## w-AlN, Hᵢ-Nᵢ complex, charge -1, spin 1/2, about Cs symmetry, nucleus: Al with 5 N at 1.93 to 2.00 Å, 1.93 Å from the atom with the most spin
r2SCAN on HSE06 geometries results
remark: this charge is never the stable one; the isotropic part lacks core polarization
isotropic ²⁷Al HFCC: -3.57 MHz
axial part b of the aluminum-27 hyperfine interaction (A∥ = A_iso + 2b): 5.11 MHz

## alpha-Al₂O₃ in R3̄c, rhombohedral, P_Al, charge -1, spin 1/2, about C3 symmetry, nucleus: Al with 6 O at 1.79 to 2.06 Å, 2.96 Å from the atom with the most spin, mean of 3 alike
HSE06 results
remark: the isotropic part lacks core polarization
isotropic ²⁷Al HFCC: 3.20 MHz
axial part b of the aluminum-27 hyperfine interaction (A∥ = A_iso + 2b): 0.63 MHz